* BiSn4In2 (space group Cmmm): r2SCAN free-carrier plasma frequency 7.40 eV, vF,rms 10.8 ×10⁵ m/s, bulk resistivity × electron mean free path 10.2 ×10⁻¹⁶ Ω m², smallest principal plasma frequency 5.41 eV, maximum plasma energy ħω_p 9.25 eV, ρ0λ along the best axis 6.89 ×10⁻¹⁶ Ω m²